First-principles data

| crystal | symmetry | case | method | D(E) averaged from about 0.4 eV below to about 0.4 eV above E_F [states/eV per atom] |
|---|---|---|---|---|
| Y2IrAuC | P4/mmm | Ni substituting for Au, 12.5% Ni | optB86b-vdW | 0.398 |
| Sr2Au3Al6 | P31m | - | hybrid DFT (HSE06) | 0.342 |
| niobium tungsten titanium oxide NbWTi2O8 | Pmmm | - | MS-B86bl | 0.531 |
| Pt5Ag4 intermetallic | I4/mmm | - | BEEF-vdW | 0.734 |